Calculated properties

Within rev-vdW-DF2, the decomposition of adsorbed NH₂ to adsorbed NH and adsorbed H on the silicon-terminated (10-11) face of hexagonal MoSi₂ is found to have a N-H distance in the transition state (breaking bond) of 1.61 Å, a magnitude of the transition state's imaginary frequency (rigid slab) of 1304 cm-1, a net Bader charge on the adsorbate in the transition state of -1.18 e and a zero-point correction to the forward barrier of -0.24 eV. An aluminum-on-palladium antisite defect in cubic PdAl (P2₁3, no. 198) was studied in RPBE + defect scattering theory (remark: not checked against measurements), where its residual resistivity in the dilute limit equals 13.3 μΩ cm per at.%. An In atom (bonded to 6 O; 3.64 Å from the defect) at an O vacancy holding one H (charge -1; as H on metal; the missing O was bonded to 1 In and 2 Ga; nearest metals Ga at 1.8 Å, In at 2.1 Å, Ga at 2.7 Å, In at 3.2 Å and Zn at 3.3 Å) in amorphous indium gallium zinc oxide with an atomic ratio of In:Ga:Zn = 2:1:1 was studied in LAK on r²SCAN geometries (remark: such values missed their lab check, which had only other elements; a learned potential made the glass; it may ionize in a larger cell; metals trap two of the electrons, and in HSE06 such forms are almost never as stable as charge +1; includes a lasting rearrangement of the glass), where its quadrupole coupling C_Q of ¹¹⁵In equals 79 MHz. Within optB88-vdW//rev-vdW-DF2, the reaction NH3* → NH2* + H* on Ru(0001) precovered with 1.9 chd per nm² (1.59 nm² cell, chd: 1,3-cyclohexadiene) (remark: not checked against measurements) is found to have a reaction energy (each species adsorbed separately) of -0.24 eV. GaAs (space group F-43m) doped with 8.1×10²⁰ cm⁻³ Se occupying 3.7% of the As sublattice (non-SOC calculation, ordered array of neutral impurities, host at its undoped r2SCAN lattice constants) was studied in TASK on r²SCAN geometries (remark: not checked against measurements), where its band velocity relative to the undoped band's (corrected for the array's band folding, at the Fermi surface) equals 0.96, its spectral weight kept by the unfolded band (at the Fermi surface) equals 95 %, its share of the band on Se (at the Fermi surface) equals 4.3 % and its share of the band on the replaced atom before doping (at the Fermi surface) equals 1.4 %. Within ωB97M-V/SMD//B3LYP-D4, the HF-induced splitting of the Si–N bond in a water-solvated silicon nitride cluster (Si(NHSiH₃)₃-NH₂) (3 extra explicit H2O, [etchant] = 1 M, associative pathway) (remark: this method missed its lab check; ωB97M-V's Si-N barriers are far below those from measured etch rates) is found to have a gas-phase electronic part of the Gibbs energy barrier at 25 °C of 10.4 kJ/mol, a continuum solvation part of the Gibbs energy barrier at 25 °C of 28.5 kJ/mol, a zero-point part of the Gibbs energy barrier at 25 °C of -11.8 kJ/mol, a thermal enthalpy part of the Gibbs energy barrier at 25 °C of 3.9 kJ/mol and an entropic (-TΔS) part of the Gibbs energy barrier at 25 °C of -9.9 kJ/mol. An In atom (with a share of the trapped electrons; neighbours O at 2.16, 2.16 and 2.18 Å; nearest metal Zn at 2.70 Å; 1.69 Å from the defect) at an O vacancy (charge 0; the missing O was bonded to 2 In and 2 Zn; nearest metals In at 1.7 Å, Zn at 2.2 Å, In at 2.4 Å, Zn at 2.6 Å and Zn at 3.3 Å) in amorphous InZnO_x (In/Zn = 2/1) was studied in r²SCAN ΔSCF (remark: not checked against measurements; a learned potential made the glass), where its core-level In 3d binding-energy shift (relative to its element's mean in the defect-free film) equals -0.11 eV. Within B3LYP-D4/C-PCM, the first intermediate in the aqueous cleavage of the Ge-O bond of GeCl(OH)2-OGeH3 (a cluster model of GeO2) by HF2⁻ (3 further explicit waters, etchant at 1 mol/L, associative path; at this point: adduct) is found to have a Ge-O distance (bond to the leaving group) of 1.783 Å, a Ge-F distance (new bond) of 1.845 Å and an angle between the new bond and the bond to the leaving group of 92 degrees. The reaction Mo(CO)6 → Mo(CO)5* + CO on F/TiN(111) (1 ML, adsorbed at the next-layer N sites) (0.93 nm² supercell, gas pressure 10 Pa) was studied in transition-state theory on r²SCAN+rVV10 (remark: this method missed its lab check on sticking probabilities; the saddle may be that of another motion), where its Arrhenius activation energy of the reaction from the adsorbed state (250 °C) equals 1.58 eV, its log10 of the prefactor of the reaction from the adsorbed state in s⁻¹ (250 °C) equals 14.0, its log10 of the rate constant of the reaction from the adsorbed state in s⁻¹ (250 °C) equals -1.2, its log10 of the reverse rate constant in s⁻¹ (250 °C) equals 8.1 and its log10 of the reaction probability per collision (250 °C) equals -14.8. the reaction chd* → cyclo[CH2CHCHCHCHCH]* + H* on Ir(111) precovered with 11.6 F per nm² (1.03 nm² cell, chd: 1,3-cyclohexadiene) was studied in r²SCAN+rVV10//rev-vdW-DF2 (remark: the same calculation in rev-vdW-DF2 missed its lab check on clean surfaces' barriers; any barrier to entering the layer is left out), where its energy of the transition state relative to the gas-phase reactant equals -3.42 eV. Within B2GP-PLYP-D3(BJ)//ωB97X-D3(BJ), dissociative electron attachment to gas-phase H₂NO yielding NH₂⁻ + O (remark: not checked against measurements) is found to have a thermochemical threshold energy at 0 K of 3.06 eV. Within PBEsol, O at the Ru(0001)/N-terminated WC-type TaN(0001) coincidence interface (1.01 nm² of interface per solute atom, surface cell ratio 16:13, relative rotation 13.9°, residual TaN strain 2.2% / 2.2%) (remark: the same calculation in r2SCAN missed its lab check; an idealized interface, with no sites tried inside the TaN; the fracture surfaces are metastable) is found to have a Rice-Wang change in the work of separation per solute atom (negative if embrittling) (solute on the Ru fracture surface) of -2.34 eV.